DFT results

Crystal & Case & Theory & Remark & Result \\
\hline
a free-standing (111) film of 6 cation layers cut from polar orthorhombic (Pca21) HfO2 & polar axis c, bare & PBEsol on r2SCAN+rVV10 geometries & not checked against measurements; includes the effect of the field from its faces' net charge & surface excess energy per unit area relative to the parent crystal, averaged over both sides 1.459 J/m^2; energy with respect to the bulk monoclinic (P21/c) phase 400.8 meV per cation \\
Pca2_1 ZrO$_2$ (001) slab in vacuum (6 cation layers) & polar axis ∥ c, adsorbate-free, P+ and P− faces refer to the as-cut slab & r2SCAN on r2SCAN+rVV10 geometries & not checked against measurements; the film left that phase as it relaxed, and what it became depends on the search & surface excess energy per unit area relative to the parent crystal, averaged over both sides 1.591 J/m^2; energy with respect to the bulk monoclinic (P21/c) phase 491.7 meV per cation; vacuum level offset ΔE$_{vac}$ (positive polar face minus negative polar face) 0.00 eV \\
Pca2_1 Hf$_{0.5}$Zr$_{0.5}$O$_2$ (001) slab in vacuum (6 cation layers) & polar axis c, Hf and Zr in alternate planes, with 2 × (O replaced by NH) on each face per 26 Å² cell, faces named by its polarization as cut & r2SCAN on r2SCAN+rVV10 geometries & not checked against measurements; the film left that phase as it relaxed, and what it became depends on the search & surface excess energy per unit area, averaged over the top and bottom surfaces and referenced to the crystal and free NH$_3$ and H$_2$O at 0 K 2.800 J/m^2; energy above the monoclinic bulk (space group P21/c), with NH$_3$ and H$_2$O referenced to the free molecules at 0 K 825.5 meV per cation \\